Calculated properties

Within r2SCAN+rVV10, a (111) slab of ScAsS in No. 129 is found to have a surface energy of 0.82 J/m2.
Lu2O2(O2) in C2/m was studied in DFT (r2SCAN), where its bulk modulus equals 174 GPa.